When rhombohedral Cl6K2MgMn [R-3m] is calculated with r2SCAN+U+rVV10, the formation energy relative to the convex hull is 34 meV per atom and the ρ is 2.46 g cm⁻³.
When monoclinic Bi4CaLaY2 [P2/m] is calculated with r2SCAN+rVV10, the optical dielectric constant (real part, 633 nm) is 5.7 and the optical dielectric constant (imaginary part, 633 nm) is 8.5.
We ran r2SCAN meta-GGA on Al4Si2O8(OH)F3 [Pc] and found that its formation enthalpy is -3.20 eV atom⁻¹.
We ran r2SCAN+U shifted to the HSE06 gap on rhombohedral Mn2NbO24P6Ti3 [R3] and found that its calculated absorption onset relative to the band gap is 0.00 eV, its photon energy at which the direct absorption coefficient reaches 10 μm⁻¹ is 1.36 eV, its α_dir(589 nm) is 0.00 per μm and its limiting efficiency of a 0.5-micrometre-thick solar cell based on the direct absorption spectrum is 16.1 %.
When monoclinic K2PmSe4Sm [P2/m] is calculated with r2SCAN+rVV10 shifted to the HSE06 gap, the refractive index in the long-wavelength limit is 2.30, the high-frequency dielectric constant is 5.28, the refractive index n (λ = 589 nm) is 2.46, the birefringence in the long-wavelength limit is 0.138, the birefringence at a wavelength of 589 nm is 0.193 and the photon energy at which the direct absorption coefficient reaches 1 μm⁻¹ is 3.26 eV.
When CuRuF6 [P-1] is calculated with r2SCAN meta-GGA, the magnetisation μ0M is 0.35 T.
We ran r2SCAN meta-GGA on Sc2Ti2O5S2 [I4/mmm] and found that its K/G is 2.36, its P-wave velocity VP is 8.20 km/s, its sound velocity vT (shear mode) is 4.26 km/s, its Debye velocity is 4.77 km/s, its Debye temperature is 594 K and its minimal lattice thermal conductivity (k_min) is 1.6 W/mK.
We ran r2SCAN+rVV10 on orthorhombic C4H6N2O [Fdd2] and found that its mean atoms-in-molecules (AIM) charge on C is 0.43 e, its mean atoms-in-molecules (AIM) charge on H is 0.23 e, its mean atoms-in-molecules (AIM) charge on O is -1.29 e and its mean atoms-in-molecules (AIM) charge on N is -0.90 e.